Computed values

- HgZnS2 (R3m): Boltzmann equation in r2SCAN+rVV10 wave-like tunneling fraction of the lattice thermal conductivity at 300 K from the Boltzmann transport equation with r2SCAN 7.40 %, κ_L,max/κ_L,min at 300 K (r2SCAN, BTE) 2.07, κ_lat along the lowest-conductivity axis (T = 300 K, BTE, r²SCAN) 0.88 W/m-K, r2SCAN BTE mode-averaged phonon linewidth normalized by frequency at 300 K 5.52 %, average lattice thermal conductivity at 300 K (r2SCAN+rVV10) 1.51 W/m-K
- SiSeS (P2₁/c): r2SCAN, of the electrons alone, at long wavelengths birefringence Δn 0.350, real part of the refractive index 2.179
- Ba₃Ta₄O₁₂ (Im-3m), temperature: 300: Boltzmann equation in PBEsol average phonon linewidth-to-frequency ratio at 300 K from the Boltzmann transport equation with PBEsol 1.22 %, ratio of off-diagonal to total phonon thermal conductivity at 300 K in a PBEsol BTE calculation 5.41 %
- Pd13Te2 (C2/m), (20-3) surface: r²SCAN surface energy 1.19 J m-2
- V2SiO4 (Fd-3m): r2SCAN+U maximum atomic magnetic moment μ_max 2.14 μ_B, saturation magnetization 0.00 T, E(lowest non-FM order) − E(FM) -350 meV per magnetic atom
- Al₂GeTe (I-42d): derived from AMSET without the carriers' screening of phonons (r2SCAN's bands fitted to HSE06's, with spin-orbit coupling), and from the phonons' Boltzmann equation (r2SCAN) maximum n-type thermoelectric figure of merit at 900 K (κ_L scaled from 300 K) 0.4298
- Cu₂ZnSiSe₂S₂ (Pc), temperature: 300: HSE06 lattice thermal conductivity (LTC) along the highest-LTC direction, HSE06-BTE, 300 K 4.32 W/m-K, orientation-averaged phonon thermal conductivity at 300 K excluding phonon-isotope scattering (BTE with the HSE06 hybrid functional) 4.21 W/m-K, fractional four-phonon scattering rate Γ_4/Γ_tot of heat-carrying phonons at 300 K from the HSE06 Boltzmann transport equation (BTE) 12.0 %, κ-weighted median phonon MFP (HSE06, BTE, 300 K) 162.1 nm, phonon thermal conductivity along a at 300 K from the BTE with HSE06 force constants 4.06 W/m-K, bb component of the lattice thermal conductivity tensor at 300 K (BTE with HSE06 force constants) 4.19 W/m-K
- orthorhombic TmGaO₃, temperature: 300, grain: 20: r²SCAN phonon thermal conductivity along the c axis at 300 K from r2SCAN Boltzmann transport calculations 6.76 W/m-K
- TiTa₂Mo (Immm): r²SCAN r2SCAN logarithmically averaged phonon energy ħω_log 16.5 meV, r2SCAN London penetration depth λ_L in the clean limit 43 nm, coherence length ξ of the defect-free superconductor calculated with the r2SCAN functional 97 nm, relative spread of the superconducting gap Δ_k across the Fermi surface in r2SCAN 41 %, electron–phonon coupling constant times mean square phonon energy in r2SCAN 239 meV²
- Cu₃VTe₂S₂ (Cmm2): r2SCAN+rVV10 largest principal value of the r2SCAN BTE lattice thermal conductivity tensor at 300 K 9.14 W/m-K
- BaCa₂O₃(10-13) surface (P-3m1): r²SCAN surface energy 0.65 J m-2
- Gd₂Mo₄O₁₅ (P-1): HSE06, on the structure from r2SCAN+U ion-clamped dielectric constant 3.64
- LuFe₄B(11-23) surface (P6/mmm): r²SCAN surface energy 2.47 J m-2
- BaSrMgP2 (Cmc21), (010) surface: r2SCAN+rVV10 surface energy 0.86 J m-2
- HgGa4As4Se (Cm), temperature: 300, grain: 20, mass of: Hg, mass: 69.7: Boltzmann equation in r2SCAN, with Hg's mass set to 69.7 relative coherence contribution to the lattice thermal conductivity at 300 K (BTE, r2SCAN, one element's mass changed) 2.55 %, r2SCAN BTE 4ph share of heat-carrying phonon scattering at T = 300 K with mass substitution on one element 20.2 %, mean free path Λ_50 at which the normalized cumulative κ_lat reaches 0.5 (r²SCAN BTE, one element's mass modified, T = 300 K) 55.3 nm, κ_ph,a (300 K, r2SCAN BTE, modified mass for one atomic species) 5.50 W/m-K, κ_l,b (300 K, BTE, r2SCAN, mass substitution on one element) 6.94 W/m-K, c-axis lattice thermal conductivity at 300 K from the Boltzmann transport equation in r2SCAN with the atomic mass of one element altered 5.46 W/m-K
- MnCo₃Ge₂ (P-3m1): r²SCAN magnetization M 1.03 μ_B/atom